Computed values

Within one-shot HSE06 on r2SCAN+rVV10 orbitals and geometries, a substrate-free ZrO₂ film 5 cation layers thick, cut parallel to the (001) plane of the antipolar Pbca crystal (indices based on a 10.1 × 5.3 × 5.1 Å unit cell, bare surfaces) (remark: not checked against measurements; it may have no barrier to the lower form; only metastable) is found to have a surface formation energy (mean of both faces) of 1.67 J/m² and an energy difference E − Em (m: bulk monoclinic P21/c phase) of 608.1 meV per cation.
a vacuum-separated HfO₂ (010) slab containing 6 cation planes and constructed from the nonpolar orthorhombic structure (space group Pbcn) (1 adsorbed H₂O per face per 25 Å² surface unit cell, indices based on a 4.9 × 5.7 × 5.2 Å unit cell) was studied in r2SCAN+rVV10 (remark: this method missed its lab check; it may have no barrier to the lower form; only metastable), where its surface formation energy (mean of both faces, relative to the crystal and free H2O at 0 K) equals 0.77 J/m² and its mean H₂O uptake energy per molecule, relative to the adsorbate-free film (negative if downhill) equals -1.550 eV.
a free-standing (110)-cut membrane of rutile-structured SnO₂ (P42/mnm) comprising 2 cationic layers (no adsorbates) was studied in HSE06 on r2SCAN+rVV10 geometries (remark: not checked against measurements), where its surface formation energy (mean of both faces) equals 1.07 J/m², its energy relative to bulk rutile (P42/mnm) equals 719.4 meV per cation and its abs. face-to-face vacuum-level offset equals 0.00 eV.
Within one-shot HSE06 on r2SCAN+rVV10 orbitals and geometries, a free-standing Hf₀.₅Zr₀.₅O₂ slab (parent phase: tetragonal P42/nmc, orientation: (100), cation layers: 8) (Miller indices referred to a 3.6 × 3.6 × 5.2 Å cell, alternating Hf and Zr planes, 3 HF adsorbed per 37 Å² cell on each surface) (remark: not checked against measurements; it may have no barrier to the lower form; only metastable) is found to have a surface formation energy (mean of both faces, relative to the crystal and free HF at 0 K) of -0.84 J/m² and an energy with respect to the bulk monoclinic (P21/c) phase and isolated HF at 0 K of -116.3 meV per cation.
Within PBEsol on r2SCAN+rVV10 geometries, a free-standing (001) film of 8 cation layers cut from α-PbO2-type (Pbcn) GeO2 (indexed on a 4.3 × 5.3 × 4.8 Å cell, bare) (remark: not checked against measurements) is found to have a surface formation energy (mean of both faces) of 1.23 J/m² and an energy relative to bulk rutile (P42/mnm) of 317.6 meV per cation.